- YCu4Al8 [I4/mmm, #139], +1.5% uniaxial strain parallel to [110]: DFT-PBE lattice constant a 8.882 Å, lattice constant c 5.135 Å, density 4.583 g/cm³, mean distance to the nearest neighbour 2.648 Å, shortest distance from Al to its first shell of neighbours 2.573 Å, longest distance from Al to its first shell of neighbours 3.201 Å; vs experiment: unstrained YCu4Al8 (Mn12Th type, I4/mmm): a = 8.748, c = 5.146 Å
- ZrGeSi2O8 [C2/m, #12]: DFT-r2SCAN lattice constant a 8.771 Å, lattice constant b 5.807 Å, lattice constant c 4.425 Å, density 5.130 g/cm³, mean distance to the nearest neighbour 1.824 Å, β of the conventional cell 91.80 °
- HgZnSSe [P3m1, #156], -3% isotropic strain within the (0001) plane: DFT-PBE lattice constant a 3.996 Å, lattice constant c 28.03 Å, density 6.460 g/cm³, mean distance to the nearest neighbour 2.459 Å, shortest distance from Zn to its first shell of neighbours 2.333 Å, longest distance from Zn to its first shell of neighbours 2.472 Å
- MoVS2Se2 [P3m1, #156]: PBE+D3(BJ) lattice constant a 3.213 Å, lattice constant c 12.14 Å, density 5.643 g/cm³, mean distance to the nearest neighbour 2.413 Å, shortest distance from Mo to its first shell of neighbours 2.401 Å, longest distance from Mo to its first shell of neighbours 2.525 Å
- RuWCN [P-6m2, #187], at 9 GPa: DFT-PBEsol lattice constant a 2.848 Å, lattice constant c 11.13 Å, density 13.21 g/cm³, mean distance to the nearest neighbour 2.127 Å, shortest distance from W to its first shell of neighbours 2.106 Å, longest distance from W to its first shell of neighbours 2.163 Å
- Zr3Si3N8 [R3], +2.4% biaxial strain in the (0001) plane: DFT-r2SCAN lattice constant a 9.463 Å, lattice constant c 6.628 Å, density 4.555 g/cm³, mean distance to the nearest neighbour 1.810 Å, shortest distance from N to its first shell of neighbours 1.705 Å, longest distance from N to its first shell of neighbours 1.982 Å
- TlAlH4 [I4/mcm, #140]: DFT-PBE lattice constant a 4.892 Å, lattice constant c 12.13 Å, density 5.387 g/cm³, mean distance to the nearest neighbour 1.913 Å, shortest distance from Tl to another atom 2.775 Å
- SnGeSb4Te8 [Cm, #8], +2.4% isotropic strain within the (001) plane: DFT-PBEsol lattice constant a 13.93 Å, lattice constant b 6.177 Å, lattice constant c 12.15 Å, density 6.061 g/cm³, mean distance to the nearest neighbour 2.882 Å, shortest distance from Sn to its first shell of neighbours 2.890 Å
- CdSn3S4 [R-3m, #166], -1.5% uniaxial strain parallel to [0001]: DFT-PBE lattice constant a 4.108 Å, lattice constant c 39.16 Å, density 5.193 g/cm³, mean distance to the nearest neighbour 2.864 Å, shortest distance from Cd to its first shell of neighbours 2.794 Å, longest distance from Cd to its first shell of neighbours 2.794 Å
- CdZnO2 [Pmc21]: DFT-PBEsol lattice constant a 3.380 Å, lattice constant b 5.989 Å, lattice constant c 5.492 Å, density 6.267 g/cm³, mean distance to the nearest neighbour 2.025 Å
- rock-salt SrO [Fm-3m]: DFT-r2SCAN lattice constant a 5.169 Å, density 4.982 g/cm³, mean distance to the nearest neighbour 2.585 Å; vs experiment: a = 5.15 Å (rock salt), density = 4.99 g/cm³ (rock salt, 300 K, X-ray density)
- YSc2In2N5 [Cm, #8], -1% isotropic strain within the (001) plane: DFT-PBE lattice constant a 10.83 Å, lattice constant b 3.280 Å, lattice constant c 8.081 Å, density 6.283 g/cm³, mean distance to the nearest neighbour 2.284 Å, shortest distance from N to its first shell of neighbours 2.254 Å
- ordered FeS0.5Se0.5 [P-6m2, #187], at 6 GPa: DFT-PBEsol lattice constant a 3.328 Å, lattice constant c 5.126 Å, density 7.521 g/cm³, mean distance to the nearest neighbour 2.283 Å, shortest distance from S to its first shell of neighbours 2.254 Å, longest distance from S to its first shell of neighbours 2.254 Å
- InCu3O2 [R-3m, #166], +1.2% isotropic strain within the (0001) plane: DFT-PBEsol lattice constant a 5.803 Å, lattice constant c 9.584 Å, density 6.015 g/cm³, mean distance to the nearest neighbour 1.934 Å, shortest distance from In to its first shell of neighbours 2.459 Å, longest distance from In to its first shell of neighbours 2.459 Å
- Ta2NbMoC4 [Cm, #8], +0.8% isotropic strain within the (001) plane: DFT-PBE lattice constant a 10.48 Å, lattice constant b 3.168 Å, lattice constant c 5.464 Å, density 11.13 g/cm³, mean distance to the nearest neighbour 2.202 Å, shortest distance from C to its first shell of neighbours 2.189 Å
- Ni6MnO8 [R-3m, #166]: DFT-PBE lattice constant a 5.895 Å, lattice constant c 14.37 Å, density 6.165 g/cm³, mean distance to the nearest neighbour 2.000 Å